| compound | space group | case | theory | remark | surface energy γ [J/m2] |
|---|---|---|---|---|---|
| LiBiSeTe | #31 | (100) surface, 8.9 Å thick film | SCAN | doubtful: it includes the strain energy of another functional's geometry | 0.3 |